Benchmark for thulium iron garnet (Tm3Fe5O12)

Density
- calculated, r2SCAN+U+rVV10: 7.08 g/cm³
- experiment: 6.94 g/cm³ (garnet, X-ray density)
- experiment: 6.95 g/cm³ (garnet, X-ray density)
- experiment: 6.946 g/cm³ (garnet)